With HSE06, we obtain for the (001) facet of monoclinic nickel diphosphide (terminated by P over Ni, from the bulk band edges) an E_vac − E_CBM of 4.7 eV.
Calculations on the (001) facet of Cr2Te4O11 (P21/c) (terminated by O over O and Te, from the bulk band edges) with r2SCAN+U yield an E_vac − E_CBM of 3.4 eV.
Calculations on the (10-1) facet of cesium bis(fluorosulfonyl)imide (CsNS2O4F2) (P21/c) (terminated by O over N, from the bulk band edges) with HSE06 yield an E_vac − E_CBM of 1.2 eV.
With HSE06, we obtain for the (0001) surface of ilmenite-type ZnTiO3 (R-3) (ending in Zn over 3 O, from the bulk band edges) an E_vac − E_CBM of 2.5 eV.
With HSE06, we obtain for the (110) facet of MgCs3H5 (I4/mcm) (terminated by a half layer of Cs2H2 over Cs, from the bulk band edges) an E_vac − E_CBM of 0.2 eV.
With HSE06, we obtain for the (010) facet of RuSbTe (P21) (terminated by Sb over Ru, from the bulk band edges) an E_vac − E_CBM of 4.0 eV.
Calculations on the (10-11) surface of BaRu2O6 (P-31m) (ending in 2 O over Ru, from the bulk band edges) with r2SCAN yield an E_vac − E_CBM of 4.8 eV.
Calculations on the (110) surface of Li2GeO3 (Cmc21) (ending in LiO over LiGeO, from the bulk band edges) with HSE06 yield an E_vac − E_CBM of 1.9 eV.
With HSE06, we obtain for the (100) facet of cesium strontium fluoride (CsSrF3) (Pm-3m) (terminated by CsF over SrF2, from the bulk band edges) an E_vac − E_CBM of 0.0 eV.
With r2SCAN, we obtain for the (10-14) surface of LiBiF6 (R-3) (ending in half a plane of F over half a plane of F and LiBiF2, from the bulk band edges) an E_vac − E_CBM of 7.4 eV.
Calculations on the (10-11) facet of Ba5As3 (P63/mcm) (terminated by BaAs over Ba, from the bulk band edges) with HSE06 yield an E_vac − E_CBM of 2.4 eV.
With r2SCAN+rVV10, we obtain for the (010) facet of Sn2OF2 (C2/m) (terminated by Sn over 2 F, from the bulk band edges) an E_vac − E_CBM of 3.0 eV.
Calculations on the (001) surface of anti-Ruddlesden–Popper Ca4As2O (I4/mmm) (ending in Ca over As, from the bulk band edges) with r2SCAN yield an E_vac − E_CBM of 2.2 eV.
Calculations on the (31-2) facet of V4NiS8 (C2/m) (terminated by a half layer of S over S, S and 2 V, from the bulk band edges) with r2SCAN yield an E_vac − E_CBM of 5.5 eV.
With HSE06, we obtain for the (101) facet of CuSrF4 (I4/mcm) (terminated by F over Sr, from the bulk band edges) an E_vac − E_CBM of 1.9 eV.
Calculations on the (100) facet of orthorhombic bismuth chromite (terminated by 2 O over Bi, from the bulk band edges) with HSE06 yield an E_vac − E_CBM of 2.5 eV.
With r2SCAN, we obtain for the (10-10) surface of Li8TaNb7O24 (R3) (ending in 4 O over Li4TaNb3O4, from the bulk band edges) an E_vac − E_CBM of 4.3 eV.
With HSE06, we obtain for the (10-1) surface of Ba2Mg2P3 (C2/m) (ending in Mg over BaP, from the bulk band edges) an E_vac − E_CBM of 2.2 eV.
Measurements on CeO2 (Fm-3m) find an electron affinity of 4 eV (from conduction band minimum versus vacuum). Calculations on the (111) facet of ceria (CeO2) (terminated by O over Ce, from the bulk band edges) with HSE06 yield an E_vac − E_CBM of 3.8 eV.
Calculations on the (010) facet of MgSr3Ge2 (Ibam) (terminated by Sr over Ge, from the bulk band edges) with HSE06 yield an E_vac − E_CBM of 1.8 eV.
Calculations on the (100) surface of Cu6TaNbS8 (P-4m2) (ending in half a plane of Cu2S2 over CuNbS2, Cu2S2 and CuTaS2, from the bulk band edges) with HSE06 yield an E_vac − E_CBM of 2.9 eV.
With r2SCAN, we obtain for the (010) facet of barium zinc pyrophosphate (BaZnP2O7) (P-1) (terminated by O over O and O, from the bulk band edges) an E_vac − E_CBM of 2.2 eV.
With r2SCAN, we obtain for the (010) facet of ordered Sr0.5Ca0.5SnO3 (Pmn21) (terminated by 2 O over SrO, from the bulk band edges) an E_vac − E_CBM of 3.8 eV.
With r2SCAN, we obtain for the (001) surface of BeS (P42/mnm) (ending in BeS over BeS, from the bulk band edges) an E_vac − E_CBM of 2.8 eV.
Calculations on the (001) surface of MgZn3Se4 (I-42m) (ending in half a plane of Zn over 2 Se, from the bulk band edges) with r2SCAN yield an E_vac − E_CBM of 3.7 eV.
Calculations on the (100) facet of C9H11ClCuN6 (Pmn21) (terminated by H over H and N, from the bulk band edges) with HSE06 yield an E_vac − E_CBM of 2.1 eV.
Calculations on the (100) facet of ordered Ge0.25Si0.75 (P-4m2) (terminated by a half layer of Si over GeSi, from the bulk band edges) with r2SCAN yield an E_vac − E_CBM of 4.7 eV.
Calculations on the (110) facet of Fe8Ba6S15 (I4/m) (terminated by Ba2S over S, from the bulk band edges) with HSE06 yield an E_vac − E_CBM of 2.1 eV.
Calculations on the (010) surface of Gd2W4O15 (P-1) (ending in O over O and W, from the bulk band edges) with HSE06 yield an E_vac − E_CBM of 3.6 eV.
With HSE06, we obtain for the (110) surface of Sr2Ta2O7 (Cmcm) (ending in half a plane of O over Ta, 2 O, Ta, 2 O and Sr, from the bulk band edges) an E_vac − E_CBM of 2.4 eV.
With HSE06, we obtain for the (011) facet of Y3Gd5O12 (I212121) (terminated by GdO3 over GdY, GdO3 and O, from the bulk band edges) an E_vac − E_CBM of 0.3 eV.
Calculations on the (110) facet of FeAg3F8 (P1) (terminated by Ag over F, from the bulk band edges) with HSE06 yield an E_vac − E_CBM of 6.9 eV.